Simulation summary

cubic HfN [Fm-3m, no. 225], dissolved Ni, rich limits set by the pure elements or spontaneous vacancies, ignoring other compounds | PBEsol on r2SCAN geometries (remark: the same calculation in r2SCAN missed its lab check) | equilibrium E_a for Hf-vacancy-assisted diffusion from the ground-state site, Hf-rich 6.27 eV | activation energy for N-vacancy-mediated diffusion at equilibrium under Hf-rich conditions, referenced to the most stable site 2.96 eV | activation energy for Hf-vacancy-mediated diffusion at equilibrium under N-rich conditions, referenced to the most stable site 2.93 eV | equilibrium E_a for N-vacancy-assisted diffusion from the ground-state site, N-rich 7.20 eV
HfB2 [P6/mmm], dissolved Cu, rich limits set by the pure elements or spontaneous vacancies, ignoring other compounds | PBEsol on r2SCAN geometries (remark: the same calculation in r2SCAN missed its lab check; may not be converged with the cell's size; this route is in doubt) | equilibrium E_a for Hf-vacancy-assisted diffusion from the ground-state site, Hf-rich 13.96 eV | activation energy for Hf-vacancy-mediated diffusion at equilibrium under B-rich conditions, referenced to the most stable site 6.66 eV